DFT results

half-Heusler MnIrSb in F-43m was studied in r²SCAN + spin-orbit coupling, where its magnetic polarization J (spin only) equals 0.71 T. In experiments on it, the saturation moment per atom is 1.27 μB (C1_b half-Heusler).